Calculated properties

formula; space group; case; method; result; measured
NbMn2GaC2; P63/mmc; j: 0.0, double counting: fixed, bands: r2scan, kelvin: 600; r2SCAN+DMFT at 600 K with J = 0 eV and a fixed double counting; magnetic-ion contribution to the states at the poorer edge of the DMFT gap (0 if there is no gap or a wide band sets it) 0.00 %; -
Sr5GeP2; No. 14; -; HSE; "calculated minimum vertical gap between the valence and conduction bands 0.78 eV; D_calc 3.59 g/cm³"; -
ScZr4Ti3Fe16; No. 156; -; r²SCAN; "D_calc 6.99 g/cm³; formation energy ΔEcp relative to the most competing phases 8 meV per atom; cohesive energy per atom 5.01 eV/atom; electronic DOS g(EF) 0.47 per eV per atom"; -
InSnSiN3; No. 156; -; r2SCAN+rVV10; calculated energy gap 0.0 eV; -
Li4Pt9H27; P6/mmm; -; r²SCAN; magnetic moment 0.0 μB per atom; -
InBS3; No. 2; -; r²SCAN; ΔEf -0.6 eV/atom; -
Cu3ScO6; Cmmm; -; r2SCAN+U; resultant moment per magnetic site with spin orientations relaxed 0.00 μ_B; -
SrRhAl; No. 198; -; r²SCAN; ΔEf -0.6 eV/atom; -
Nd2CuRuO6; No. 14; -; r²SCAN; ΔEf -2.4 eV/atom; -
GeS2; No. 164; -; r²SCAN; "shear modulus μ 21 GPa; Young's modulus 51 GPa"; GeS2 (amorphous): shear modulus 6.06 GPa (glass, listed for glass transition range), Young's modulus 20 GPa
SrFe4O7; No. 176; couplings: orders-hse06, transition: Néel, kelvin: 300; UppASD on a fit to orders in HSE06; "maximum spin-wave frequency at 300 K 27.2 THz; line width Δν of the topmost magnon mode at 300 K 1.6 THz; antiferromagnetic ordering temperature T_N taken for the spin dynamics 1023 K"; -
Al4Ge3SiSe4; No. 6; -; r2SCAN+rVV10; "shear modulus μ 23 GPa; Young's modulus 58 GPa"; -
Ag3RuCl6; No. 148; -; r2SCAN+rVV10; "largest site-resolved magnetic moment 0.72 μ_B; μ_0M_s 0.00 T; energetic preference for ferromagnetism over the lowest-lying alternative ordering -3 meV per magnetic atom"; -
AsTeF; No. 3; -; r2SCAN+rVV10; magnetic moment 0.0 μB per atom; -
CuZnP; No. 216; no spin; r2SCAN+rVV10; "shear modulus μ 42.6 GPa; Young's modulus 113 GPa"; -
Y2Pt3Si; No. 26; -; r²SCAN; magnetic moment 0.0 μB per atom; -
La3MoO6; No. 2; -; r²SCAN; atomic volume 17 A^3/atom; -
CrV3O7; No. 2; -; r2SCAN+U; ΔEf -2.5 eV/atom; -
KTl8YTe6; No. 87; -; HSE; calculated energy gap 0.7 eV; -
antifluorite Ca2Si; -; (110) surface plane; r²SCAN; E_surf 0.7 J/m²; -
WCo4Pd5; No. 65; double counting: fixed, bands: r2scan, kelvin: 600; r2SCAN+DMFT at 600 K with a fixed double counting, paramagnetic; Eg (DMFT, paramagnetic) 0.0 eV; -
Si3O5NH; No. 42; -; r2SCAN+rVV10; magnetic moment 0.0 μB per atom; -
MoCuSi2; No. 129; -; r²SCAN; atomic volume 13 A^3/atom; -
Ni5Zn; Pmmn; -; r²SCAN; magnetic moment 0.5 μB per atom; -
Sc2Re; No. 12; -; r²SCAN; ΔEf -0.2 eV/atom; -
CaSn2; C2/m; -; r2SCAN+rVV10; "D_calc 5.75 g/cm³; formation energy ΔEcp relative to the most competing phases 98 meV per atom; cohesive energy per atom 3.49 eV/atom; electronic DOS g(EF) 0.42 per eV per atom"; -
LiHgTe2; No. 166; -; r2SCAN+rVV10; "D_calc 7.54 g/cm³; cohesive energy per atom 2.17 eV/atom; electronic DOS g(EF) 0.566 per eV per atom"; -
Ca2MgBe6Al3P9; No. 173; -; r²SCAN; bulk modulus B 75 GPa; -
OsSe6; No. 4; -; r2SCAN+rVV10; magnetic moment 0.0 μB per atom; -
YAgTa2Te6; No. 2; -; r2SCAN+rVV10; atomic volume 29 A^3/atom; -
NiAs-type VTe; -; (10-12) surface plane; r2SCAN+rVV10; ionization energy 4.2 eV; -
TaZn; No. 166; -; r²SCAN; atomic volume 15 A^3/atom; -